MACE-MPA-0 (machine-learned potential) run on SnSi3C2Ge2 (P3m1) finished: lowest optical phonon at the zone centre (negative if imaginary) = 20.31 cm⁻¹
GGA-PBE run on Sr2OBr2 (Cmmm) finished: lowest optical phonon at the zone centre (negative if imaginary) = -30.66 cm⁻¹
SevenNet-l3i5 (machine-learned potential) run on V2SrBaS6 (P-6m2) finished: lowest optical phonon at the zone centre (negative if imaginary) = -177.1 cm⁻¹
GGA-PBEsol run on rock-salt RbH (Fm-3m), +0.75% biaxial strain in the (001) plane finished: lowest optical phonon at the zone centre (negative if imaginary) = 416.5 cm⁻¹